Calculated properties

According to r2SCAN meta-GGA, 211 MAX phase AlTa2C (nonmagnetic calculation) has a calculated band-gap energy of 0.00 eV. When AlTa2C (211 MAX phase, P63/mmc) is measured, the band gap is 0 eV (a metal, no gap). At the r2SCAN meta-GGA level, trigonal Zn2CaP2 (P-3m1, no. 164) shows a calculated band-gap energy of 1.11 eV. According to HSE06 hybrid DFT, NaLiB2O3F2 (R32) has a calculated band-gap energy of 8.24 eV. At the DFT (PBE) level, hexagonal CsNbF6 (cesium hexafluoroniobate) (P6_3mc, no. 186) shows a calculated band-gap energy of 5.64 eV. At the HSE06 hybrid DFT level, orthorhombic zinc tin nitride (Pna2_1, no. 33) shows a calculated band-gap energy of 1.41 eV. At the HSE06 hybrid DFT level, cubic AlRh2Sc (Fm-3m, no. 225) shows a calculated band-gap energy of 0.00 eV. At the HSE06 hybrid DFT level, beta-dipotassium carbonate (C2/c, no. 15) shows a calculated band-gap energy of 5.79 eV. At the r2SCAN+rVV10 level, PON (I212121) shows a calculated band-gap energy of 5.71 eV. According to r2SCAN+rVV10, tetragonal Cu4SrP2 (P4_2/mnm, no. 136) has a calculated band-gap energy of 0.00 eV. At the HSE06 hybrid DFT level, orthorhombic IrBiSe3 (Pnma, no. 62) shows a calculated band-gap energy of 0.95 eV. According to HSE06 hybrid DFT, rhombohedral Mg5Te3O12 (R3, no. 146) has a calculated band-gap energy of 4.82 eV. At the r2SCANh level, tetragonal LaCuOSe (lanthanum copper oxyselenide) (P4/nmm, no. 129) shows a calculated band-gap energy of 2.60 eV. As measured, it has a band gap of 2.8 eV (ZrCuSiAs type). At the HSE06 hybrid DFT level, CdZnF4 (I41/amd) shows a calculated band-gap energy of 5.37 eV. At the r2SCAN+U level, Sr2MnCrO6 (Fm-3m) shows a calculated band-gap energy of 0.00 eV. At the r2SCAN meta-GGA level, trigonal ZnTlLiSe2 (P3m1, no. 156) shows a calculated band-gap energy of 1.25 eV. According to DD-r2SCANH with spin-orbit coupling, monoclinic Al2HgO4 (C2/m, no. 12) has a calculated band-gap energy of 5.19 eV. According to DFT (PBE), trigonal Ni11MgH6 (P-3m1, no. 164) has a calculated band-gap energy of 0.00 eV. At the HSE06 hybrid DFT level, monoclinic Pb2SeO4F2 (C2/c, no. 15) shows a calculated band-gap energy of 4.57 eV. According to r2SCAN meta-GGA, orthorhombic Pt2Ni3La (Cmmm, no. 65) has a calculated band-gap energy of 0.00 eV. According to r2SCAN0, cubic BeCl2 (beryllium chloride) (Pa-3, no. 205) has a calculated band-gap energy of 9.14 eV. According to HSE06 with spin-orbit coupling, trigonal BiLiTe2 (P3m1, no. 156) has a calculated band-gap energy of 0.69 eV. According to HSE06 hybrid DFT, monoclinic HgPbO2 (C2/c, no. 15) has a calculated band-gap energy of 2.55 eV. According to HSE06 hybrid DFT, cubic Yb3SrF8 (Pm-3m, no. 221) has a calculated band-gap energy of 2.06 eV. According to HSE06 hybrid DFT, ZnSiTe3 (C2/m) has a calculated band-gap energy of 1.43 eV. At the DD-r2SCANH with spin-orbit coupling level, monoclinic Cu3RbO2 (C2/c, no. 15) shows a calculated band-gap energy of 3.58 eV. According to DFT (PBE), GeSi2O6 (I-42d) has a calculated band-gap energy of 4.92 eV. At the r2SCAN+rVV10 level, tetragonal GaLi2NaP2 (I-42d, no. 122) shows a calculated band-gap energy of 1.89 eV. At the r2SCAN meta-GGA level, monoclinic V4Cr2C3H3 (C2/m, no. 12) (nonmagnetic calculation) shows a calculated band-gap energy of 0.00 eV. According to HSE06 hybrid DFT, tetragonal Mn2ZnCs2S4 (P4_2/nnm, no. 134) has a calculated band-gap energy of 3.66 eV. According to HSE06 hybrid DFT, monoclinic DyI3 (dysprosium iodide) (C2/m, no. 12) (remark: 4f levels left out) has a calculated band-gap energy of 3.49 eV. According to HSE06 hybrid DFT, LaSbF8 (Cccm) has a calculated band-gap energy of 6.80 eV. At the r2SCAN+rVV10 level, triclinic Rb3B2Cl9 (P-1, no. 2) shows a calculated band-gap energy of 3.01 eV.